Computed values

Compound; Symmetry; System; Theory; Remark; Result
NiSnTe4; P2/m; neutral Sn vacancy, 24-atom cell, from the pure elements; GAM; doubtful: it includes the strain energy of another functional's geometry; ΔE_f -0.24 eV
strontium nickel germanide Sr2NiGe2; C2/m; (010)-oriented surface, film thickness 8.6 Å; DFT-PBEsol; -; surface energy per unit area 0.93 J/m2
KMg2Cd2As3; R-3m; (11-20) surface, 8.8 Å film; SOGGA; -; E_vac − E_VBM 4.39 eV
vanadium ruthenium telluride V3RuTe6; R-3; -; PBEsol+DMFT; not the ground state; "largest long-lived d-shell local moment in the paramagnetic state 1.931 μB; maximum instantaneous local moment of a d shell 2.549 μB; quasiparticle mass enhancement 3.725"
WK3O3F3; R3; nitrogen incorporated on the oxygen sublattice, 1 of 9 replaced; DFT-PBEsol; -; "total spin moment per cell 1 μB; largest atomic spin magnetic moment 0.549 μB"
CuFeSb2O6; R3; -; DFT-HSE06; doubtful: a reported test of magnetic order or of stability may not show what is said of it; largest atomic spin magnetic moment 4.166 μB
YbTl3 intermetallic; -; (111) thin film, about 8 Å thick, with platinum in place of the outermost thallium; DFT-PBEsol; -; "avg. NN distance r_NN 2.819 Å; distance between the outermost atomic planes 5.236 Å; separation between a replacement atom and the closest atom in the rest of the thin film 2.635 Å"
rubidium nickel oxide Rb4NiO4; C2/m; neutral rubidium vacancy (4-fold site), 36-atom supercell, elemental reference states; DFT-r2SCAN; doubtful: it includes the strain energy of another functional's geometry; ΔE_f 2.16 eV
strontium indium gallium sulfide SrInGaS4; I222; -; DFT-r2SCAN; -; cell volume per atom 25.0 Å3/atom
CdZn3STe3; R3m; -; DFT-PBEsol; -; heat of formation -0.43 eV atom⁻¹
elpasolite InNaRb2F6; -; neutral lithium in an interstitial position, 30-atom supercell, elemental reference states; DFT-PBEsol; -; ΔE_f 0.34 eV
Ir3Co4; R-3m; (11-20) surface, 6.6 Å film; DFT (LDA); -; work function φ 4.47 eV
BaLaNiO4; Cmcm; -; PET-OMAD-S (machine-learned potential); -; cell volume per atom 13.6 Å3/atom
Mg3Au12In; P4/mmm; neutral Au-on-Mg antisite (site 1 of 2), 32-atom cell, from the pure elements; PET-MAD-S 1.6 (machine-learned potential); -; ΔE_f 1.45 eV
Ta4Pd intermetallic; Fmmm; -; EAM (force field); "doubtful: it relaxed to a cell whose proportions differ from the given one's by over 8%; without LO-TO splitting"; highest Γ-point phonon frequency 166 cm-1
Mo2Mn2VCo; C2/m; -; DFT-r2SCAN; -; K_0 279 GPa
AuIn8 intermetallic; I4/mmm; (110)-oriented surface, film thickness 13.9 Å; DFT-HSE06; -; calculated energy band gap 0.00 eV
TiSi2C3; P3m1; -; DFT-r2SCAN; doubtful; conduction-band effective mass 0.78 m₀
ZnTl2SiTe4; I-42m; (100)-oriented surface, film thickness 16.7 Å; DFT-PBEsol; -; E_vac − E_VBM 5.19 eV
Al3In3As2Sb4; Cm; -; PBEsol+D3(BJ); -; calculated HOMO-LUMO gap 0.000 eV
Al8PAs5Sb2; Pm; neutral aluminum vacancy (site 7 of 8), 64-atom supercell; DFT-HSE06; doubtful; total spin moment per cell 3 μB
Ir2RhAl8 intermetallic; Immm; (001)-oriented surface, film thickness 11.4 Å; DFT-PBEsol; -; electronic DOS in a window of about ±0.2 eV centered on the Fermi energy 0.326 states/eV per atom
Sc2Au3Ag intermetallic; P4mm; (110)-oriented surface, film thickness 12.4 Å; r²SCAN+SOC; doubtful: it includes the strain energy of another functional's geometry; surface energy per unit area 1.21 J/m2
Cd2Cs2SPo2; C2/m; neutral cadmium self-interstitial, 28-atom supercell, elemental reference states; PET-MAD-S 1.6 (machine-learned potential); -; ΔE_f 1.32 eV